First-principles data

r2SCAN+rVV10 predicts that polar orthorhombic (Pca21) Hf0.5Zr0.5O2 with Ga on 18.8% of the cation sites and compensating vacancies on 4.69% of the O sites (stress-free, one quasi-random Hf13Zr13Ga6O61 cell, single domain, axis 1 the long one and 3 along the polarization as counted from fluorite) (remark: not checked against measurements) has a d33 of -3.9 pm/V, a d31 of -1.0 pm/V, a d32 of -1.5 pm/V, a d15 of -0.2 pm/V, a d24 of 6.9 pm/V and a substrate-clamped piezoelectric response d33,f along c of -4.68 pm/V.
harmonic transition-state theory on rev-vdW-DF2 predicts that SiH4* + F* → SiH3* + HF* on Mo(110) predosed to 10.7 F per nm² (periodic surface cell of 1.12 square nanometres) (remark: this method missed its lab check on clean surfaces' barriers; the layer rearranges into a higher form than its reference, and a lower one may exist; an adsorbed state may be short-lived; it may split as it lands; the layer has a lower arrangement that the search missed; the barrier may be too high, as the path starts above the reactants' lowest state; only an estimate, as no saddle converged) has a log10 of the forward rate constant in s⁻¹ at 200 °C, per site at unit coverages of -5.9, a log10 of the forward rate constant in s⁻¹ at 300 °C, per site at unit coverages of -2.6 and a log10 of the forward rate constant in s⁻¹ at 400 °C, per site at unit coverages of -0.3.
r2SCAN-D4//ωB97X-D3(BJ) gives the gas-phase dissociative ionization e⁻ + PbBr2 → PbBr + Br⁺ + 2 e⁻ (remark: not checked against measurements) a thermochemical threshold at 0 K of 14.80 eV.
LAK with a full core hole on r2SCAN geometries predicts that an O atom (neighbours Zn at 1.89 Å (which has 4 O), Zn at 1.99 Å (5 O), In at 2.15 Å (5 O), In at 2.39 Å (4 O); 3.57 Å from the defect) at an O vacancy (charge 0; the missing O was bonded to 2 In and 1 Ga; nearest metals In at 1.7 Å, In at 1.9 Å, Ga at 2.3 Å, In at 3.3 Å and In at 3.7 Å) in In-Ga-Zn oxide (amorphous, 3:1:2 metal atomic ratio) (remark: such values missed their lab check; a learned potential made the glass; it may ionize in a larger cell) has an O K-edge NEXAFS onset shift referenced to the same atom without the defect of -0.05 eV and an O K-edge absorption centroid shift relative to the same atom without the defect of 0.05 eV.
r2SCAN gives Mn migration by the interstitial mechanism in rutile SnO2 (P42/mnm) (path: the lowest for long-range travel along one line, charge +3) (remark: not checked against measurements) a migration energy of 0.64 eV and a migration volume ΔVm = ∂Em/∂P of 1.7 Å^3.
r2SCAN+rVV10 predicts that a 4-atom Cu cluster on α-cristobalite SiO2(101) with 4.9 Si-H per nm² (remark: this method missed its lab check; reactions weren't searched for, so a lower one may exist) has an energy of a surface-bond-breaking form relative to the ground-state intact form of -0.50 eV.
LAK + defect scattering theory gives a Ni_Mo center in Mo3Si (Pm-3n, no. 223) (remark: not checked against measurements) a specific residual resistivity (dilute limit) of 24.8 μΩ cm per at.%.
r2SCAN+rVV10//rev-vdW-DF2 predicts that Ru(Me-amd)2(CO)2 adsorbed on Ru(10-11) (Me-amd: N,N'-dimethylacetamidinate) (remark: the same calculation in rev-vdW-DF2 missed its lab check on binding energies; some starts fell apart, so it may be short-lived) has a harmonic free energy of adsorption at 10 Pa and 200 °C of -4.17 eV, a harmonic free energy of adsorption at 10 Pa and 300 °C of -3.74 eV and a harmonic free energy of adsorption at 10 Pa and 400 °C of -3.32 eV.
ωB97X-D3(BJ) predicts that the reactant complex for HfI4 + Si(NH2)4 → Hf(NHSi(NH2)3)I3 + HI in the gas phase (singlet; second reactant: a molecular model of an amino group; surface modeled: silicon nitride) has an entropy change from the isolated reactants at 298 K and 1 bar of -179.4 J/(mol K), a hafnium–nitrogen interatomic distance for the additional bond joining the reactants of 2.36 Å, a MBO of the extra Hf–N bond between the two reactants of 0.46 and a Hirshfeld partial charge summed over the first reactant's atoms of -0.38 e.
rev-vdW-DF2 gives the reaction Ir(acac)3* → Ir(acac)2* + acac* on Ir(111) precovered with 1.2 acac per nm² (1.61 nm² cell, acac: acetylacetonate) (remark: this method missed its lab check on clean surfaces' barriers; the barrier may be far too high, as the path may not begin at the reactant's lowest pose; any barrier to entering the layer is left out; DFT didn't follow the whole path) an apparent activation barrier, referenced to the gas-phase reactant of -0.36 eV.
transition-state theory with Eckart tunneling on ωB97M-V//ωB97X-D3(BJ) gives Ni(dmap)2 + H → Ni(CH3N(CH3)CH2C(CH3)O)(dmap) + H2 (abstraction, gas phase) (dmap: 1-dimethylamino-2-propoxide) (remark: not checked against measurements) a log10 of the per-collision reaction probability at 100 °C in the high-pressure limit of -2.5, a log10 of the per-collision reaction probability at 200 °C in the high-pressure limit of -2.3, a log10 of the per-collision reaction probability at 300 °C in the high-pressure limit of -2.2 and a log10 of the per-collision reaction probability at 400 °C in the high-pressure limit of -2.1.
rev-vdW-DF2 predicts that COOH(a) → CO(a) + OH(a) on the platinum (111) surface (remark: this method missed its lab check) has an energy barrier for the surface reaction from the adsorbed initial state of 0.58 eV.
PBEsol (partly with r2SCAN force constants) + T-matrix and Boltzmann transport gives a Li_Ga center in ZnInGaO4 (R3m, no. 160) (orientationally averaged, ordered configuration, 1×10²⁰ cm⁻³ defects in the -2 charge state, without scattering by free carriers) (remark: the same calculation in r2SCAN missed its lab check on dopants that give free carriers; the real, disordered material conducts heat much less well) a κ_lat at 300 K with the defects modeled as pure mass disorder of 22.5 W/m-K.
B2GP-PLYP-D3(BJ)//ωB97X-D3(BJ) predicts that electron-impact ion-pair formation from gas-phase SbH2I giving SbHI⁺ and H⁻ (remark: not checked against measurements) has a thermochemical threshold at 0 K of 10.10 eV.
binary-encounter-Bethe (BEB) theory on Hartree-Fock orbitals with an ωB97M-V threshold predicts that gaseous Sn(vinyl)2 (name: divinyltin) (remark: not checked against measurements) has a total electron-impact ionization cross section at 10 eV of 0.617 Å², a total electron-impact ionization cross section at 12 eV of 1.89 Å², a total electron-impact ionization cross section at 15 eV of 3.84 Å², a total electron-impact ionization cross section at 20 eV of 6.96 Å², a total electron-impact ionization cross section at 30 eV of 11.2 Å² and a total electron-impact ionization cross section at 50 eV of 14.1 Å².
ωB97M-V//ωB97X-D3(BJ) predicts that gaseous GeHI (name: iodogermylene) has a change in cation energy upon geometry optimization from the neutral structure of -0.14 eV and an anion relaxation energy (E_relaxed − E_neutral geometry) of -0.18 eV.
HSE06-D3(BJ) on r2SCAN+rVV10 geometries gives a parallel bilayer of SnS2 on H-MoTe2 midway between AbA BcA and AbA CaB stacking (sites lettered from the bottom, anions in capitals, strained to a common lattice) (remark: not checked against measurements; sensitive to the layer spacing, which this method didn't relax) a relative energy vs. AbA BcA stacking of 45.76 meV per unit cell.
r2SCAN + Boltzmann transport with a constant relaxation time predicts that Rh8Zn5B4 (Cmmm, no. 65) (r2SCAN-optimized geometry with lattice parameters c < a < b) (remark: this method missed its lab check on Hall coefficients for a constant mean free path; so anisotropic that a polycrystal's value can lie far from the mean) has a normal Hall coefficient at 295 K (low field along a, negative for n-type conduction) of 3.82 ×10⁻¹⁰ m³/C, a low-field Hall coefficient R0 for H ∥ b at T = 295 K of 1.08 ×10⁻¹⁰ m³/C, an ordinary part of the weak-field Hall coefficient at 295 K for H//c (RH < 0 if electron-like) of -0.135 ×10⁻¹⁰ m³/C and a direction-averaged ordinary low-field Hall coefficient RH at 295 K (negative for electrons) of 1.59 ×10⁻¹⁰ m³/C.
r2SCAN gives the B interstitial at the (131) twin boundary of C54-type TiSi2 (boundary solute density of one atom per 0.73 nm², a, b and c assigned from shortest to longest axis) (remark: not checked against measurements) a Rice-Wang change in work of separation per solute atom, solute left in its as-cleaved position (negative if embrittling) of 0.60 eV, a Δ(2γ_int), solute left at its as-cleaved site of 0.13 J m-2 and a bulk-to-free-surface segregation energy of an interstitial solute in TiSi2, solute left as cleaved (negative ⇒ segregation favoured) of 0.29 eV.
r2SCAN+rVV10 gives a Cl atom (no bond to the surface; accepting 3 H bonds from O) of reacted SiMe3Cl (split into C3H9Si (on O) and Cl (with no bond to the surface)) on amorphous Al2O3 surface at a coverage of 7.2 OH per nm² (θ = 0.90 nm⁻²) (remark: one small patch, and a learned potential made the glass; the surface is metastable, as it has a lower form; other products may be lower) a minimum H-to-acceptor distance in H-bonds accepted from oxygen donors of 1.87 Å and a vertical offset Δz from the highest non-H atom of the pre-adsorption surface of -0.6 Å.
r2SCAN with HSE06 band edges gives Ta on Ge's site in zinc-blende GeSi (F-43m) (remark: such peaks were too low in GaN) a free-to-bound emission peak (radiative hole capture, initial q = -1) of 0.47 eV.
HSE06 on r2SCAN+rVV10 geometries predicts that Pca2₁ HfO2 with 3.12% Ca on cation sites, compensated by vacancies on 1.56% of O sites (+3% biaxial strain relative to the polar phase's (001) plane, lowest-energy orientation for this phase, one Hf31CaO63 SQS cell) (remark: not checked against measurements) has a relative energy (polar Pca2_1 film = 0) of -23.2 meV per formula unit.
ωB97M(2)//PBE0-D3(BJ) gives the gas-phase reaction SbH2(NEt2) → SbH3 + EtN=CHMe (remark: not checked against measurements) a single-step enthalpy barrier at 298 K of 265.5 kJ/mol.
PBE0-D3(BJ)//ωB97X-D3(BJ) gives the gas-phase dissociative ionization e⁻ + Se(iPr)2 → Se(iPr)⁺ + iPr + 2 e⁻ (remark: not checked against measurements) a thermochemical threshold at 0 K of 10.91 eV.
rev-vdW-DF2//r2SCAN+rVV10 gives the reaction O-H* + Hf(OiPr)4 → O-Hf(OiPr)3* + iPrOH (Hf(OiPr)4 = tetraisopropoxohafnium) on wurtzite CoO(0001) with 5.7 bridging OH per nm² (a model of native cobalt oxide) (1.40 nm² periodic slab model) (remark: r2SCAN+rVV10 missed its lab check on barriers; this method nearly closes the oxide's gap) an energy of the transition state with respect to the separated reactants of -1.97 eV.
rev-vdW-DF2 predicts that MoP4 (C2/c, no. 15) has an ω_max (no LO–TO splitting) of 516 cm^-1, a zero-point energy of 0.058 eV atom⁻¹ and a molar vibrational entropy at 298 K (per mole of formula units) of 96.6 J/(mol K).
RPBE//rev-vdW-DF2 predicts that an adlayer of CH on Mo/Si-terminated tetragonal MoSi2(110) (1.25 nm² cell) (remark: not checked against measurements) has an average formation energy per adsorbate at a coverage of 0.8 nm⁻², relative to gas-phase CH4 and H2 of 0.74 eV, an average formation energy per adsorbate at a coverage of 2.4 nm⁻², relative to gas-phase CH4 and H2 of 0.87 eV, an average formation energy per adsorbate at a coverage of 5.6 nm⁻², relative to gas-phase CH4 and H2 of 1.26 eV, an average formation energy per adsorbate at a coverage of 6.4 nm⁻², relative to gas-phase CH4 and H2 of 1.44 eV and an average formation energy per adsorbate at a coverage of 8.0 nm⁻², relative to gas-phase CH4 and H2 of 1.78 eV.
LAK on r2SCAN geometries predicts that an O atom (bonded to 1 In and 3 Zn; 3.50 Å from the defect) at interstitial H (charge -1; as a hydroxyl; nearest metals Ga at 2.4 Å, In at 2.7 Å, In at 2.8 Å, Zn at 3.0 Å and In at 3.0 Å) in In-Ga-Zn oxide (amorphous, 1:1:2 metal atomic ratio) (remark: such values missed their lab check; a learned potential made the glass; it may ionize in a larger cell; metals trap two of the electrons, and in HSE06 such forms are almost never as stable as charge +1; includes a lasting rearrangement of the glass) has a ¹⁷O C_Q of 1.38 MHz.
ωB97X-D3(BJ) predicts that gaseous RuHCl (name: chlorohydridoruthenium) (remark: a ground state's spin is unsure) has a zero point energy (ZPE) of 0.155 eV.
rev-vdW-DF2 predicts that the SiHF adsorbate on Rh(111) (remark: this method missed its lab check) has a formation energy (gas-phase references: HF, SiH4, H2) of -2.73 eV.
CCSD(T)//ωB97X-D3(BJ) gives gaseous CoHF (name: fluorohydridocobalt) (remark: not checked against measurements) an ionisation energy (vertical) of 11.21 eV, an adiabatic ionisation energy of 10.41 eV, an EA_vert of 1.57 eV, an adiabatic electron affinity (AEA) of 1.58 eV and a VDE of the anion of 1.66 eV.
r2SCAN-D4//ωB97X-D3(BJ) gives gaseous TaHCl2 (name: dichlorohydridotantalum) (remark: the singlet is spin-contaminated, so the true gap is probably about twice this) an electronic energy of the singlet state with respect to the triplet state of 0.14 eV.